{"formula": "a shorted capacitor of polar (Pca21) Hf0.5Zr0.5O2 (111) between Rh(111) electrodes", "case": "6 cation planes thick, ordered alloy, fcc Rh strained to fit the film, abrupt single-domain model, polarization counted from cubic fluorite, with 1/2 O added and 1/2 H added for each outermost cation at its top interface, polarized toward the top interface", "xc": "LDA on r²SCAN+rVV10 geometries", "remark": "not checked against measurements", "electron barrier shift ΔΦe at the upper interface (nonstoichiometric minus stoichiometric) [eV]": 0.36}
{"formula": "wurtzite-phase AlN (0001) layer between two grounded Ru (0001) contacts", "case": "8 cation planes thick, hcp Ru strained to fit the film, abrupt single-domain model, with 1/3 H added for each outermost cation at its top interface, polarized away from the top interface", "xc": "LDA on r²SCAN+rVV10 geometries", "remark": "not checked against measurements; sensitive to the k-mesh; sensitive to the k-mesh in the reference capacitor", "electron barrier shift ΔΦe at the upper interface (nonstoichiometric minus stoichiometric) [eV]": 0.04}
{"formula": "MFM capacitor at V = 0 (film: Pca21 ZrO₂ (001), both electrodes: TiN (111) with Ti termination)", "case": "8 cation planes thick, rock-salt TiN strained to fit the film, abrupt single-domain model, polarization counted from cubic fluorite, with 1/2 F added for each outermost cation at its top interface, polarized away from the top interface", "xc": "TASK on r²SCAN+rVV10 geometries", "remark": "not checked against measurements; a band edge is near the Fermi level in r2SCAN+rVV10, so carriers may spill into the film; electrons in the film probably pin an interface's barrier; a band edge is near the Fermi level in r2SCAN+rVV10, so carriers may spill into the film in the reference capacitor; electrons in the film probably pin an interface's barrier in the reference capacitor", "electron barrier shift ΔΦe at the upper interface (nonstoichiometric minus stoichiometric) [eV]": -0.08}
{"formula": "short-circuited Mo(110)/Hf₀.₅Zr₀.₅O₂(001)/Mo(110) capacitor with a polar Pca2_1 film", "case": "8 cation planes thick, ordered alloy, bcc Mo strained to fit the film, abrupt single-domain model, polarization counted from cubic fluorite, with Mg in place of all the outermost cations and 1 O removed for each outermost cation at its top interface, polarized toward the top interface", "xc": "PBEsol on r²SCAN+rVV10 geometries", "remark": "not checked against measurements; the film became distorted at an interface", "electron barrier shift ΔΦe at the upper interface (nonstoichiometric minus stoichiometric) [eV]": 0.83}
{"formula": "MFM capacitor at V = 0 (film: Pca21 Hf₀.₅Zr₀.₅O₂ (001), both electrodes: TaN (111) with Ta termination)", "case": "8 cation planes thick, ordered alloy, rock-salt TaN strained to fit the film, abrupt single-domain model, polarization counted from cubic fluorite, with 1/2 O added and 1/2 H added for each outermost cation at its top interface, polarized away from the top interface", "xc": "TASK on r²SCAN+rVV10 geometries", "remark": "not checked against measurements; an electrode reconstructed; an electrode reconstructed in the reference capacitor", "electron barrier shift ΔΦe at the upper interface (nonstoichiometric minus stoichiometric) [eV]": -0.82}
{"formula": "short-circuited W(110)/HfO₂(001)/W(110) capacitor with a polar Pca2_1 film", "case": "8 cation planes thick, bcc W strained to fit the film, abrupt single-domain model, polarization counted from cubic fluorite, with 1/2 O removed for each outermost cation at its top interface, polarized away from the top interface", "xc": "PBEsol on r²SCAN+rVV10 geometries", "remark": "not checked against measurements", "electron barrier shift ΔΦe at the upper interface (nonstoichiometric minus stoichiometric) [eV]": -0.03}